rev-vdW-DF2 run on Lu2CH2 (I-4m2) finished: harmonic mean of the directional hole effective masses = 0.518 m_0
TASK run on W4SSe7 (P3m1) finished: calculated band-gap energy = 0.99 eV
DFT (PBE) run on BiSb3S6, two-dimensional (2D) nanosheet finished: average nearest-neighbor distance = 2.584 Å, separation of the outermost nuclei along the surface normal = 6.601 Å, a = 3.916 Å, unit cell dimension b = 7.230 Å, average S-site bond length (first coordination sphere) = 2.854 Å
DFT (PBE) run on Mn2SSe (P3m1), on the lattice of Zn2SSe finished: total magnetic moment per atom = 2.33 μ_B/atom
PBE+U run on RbCo2F5 (Imma) finished: largest on-site spin moment = 2.790 μB
PET-OMat-S (machine-learned potential) run on C15 CaRh2, at 10 GPa (remark: without LO-TO splitting) finished: ω_max(Γ) = 297 cm⁻¹
PET-MAD-S 1.6 (machine-learned potential) run on TaMoN2 (C2/m), -1.6% uniaxial strain along [010] finished: atomic volume = 10.3 Å3/atom
DFT (PBEsol) run on Na2CoCrO4 (P-3m1) finished: largest on-site spin moment = 2.830 μB